monoclinic HfO2, pair made of a Sc atom occupying a Hf lattice site and a Nb atom occupying a Hf lattice site (Sc_Hf–Nb_Hf), net charge 0 e
functional: r²SCAN
remark: such values missed their lab check
initial-state chemical shift of the oxygen 1s binding energy for one atom 3.0 Å from the centre of the defect, referenced to the perfect lattice: 0.20 eV
initial-state chemical shift of the oxygen 1s binding energy for one atom 3.2 Å from the centre of the defect, referenced to the perfect lattice: 0.37 eV
initial-state chemical shift of the oxygen 1s binding energy for one atom 3.6 Å from the centre of the defect, referenced to the perfect lattice: 0.36 eV
initial-state chemical shift of the oxygen 1s binding energy for one atom 3.8 Å from the centre of the defect, referenced to the perfect lattice: -0.22 eV
initial-state chemical shift of the oxygen 1s binding energy for one atom 4.0 Å from the centre of the defect, referenced to the perfect lattice: -0.23 eV
initial-state chemical shift of the oxygen 1s binding energy for one atom 4.1 Å from the centre of the defect, referenced to the perfect lattice: 0.04 eV